First-principles data

Within DFT-r2SCAN, the (10-16) surface of Co2NbAl [P63/mmc] is found to have a WF of 3.89 eV.